Simulation summary

DFT (PBE) run on KNaLi2Se2 (space group P4mm), +1% biaxial strain in the (001) plane (remark: doubtful) finished: εs = 12.5
DFT (PBE) run on N8 Si3 Ti3 (space group #174) finished: εs = 12.4
DFT (PBEsol) run on t-zirconia, +0.8% uniaxial strain along [100] finished: εs = 55.1 [experiment: unstrained ZrO2 (tetragonal, P42/nmc): static permittivity 26 (ceramic, 298 K, at 100 kHz)]
DFT (PBE) run on MgC2 (space group I4/mmm) finished: εs = 30.6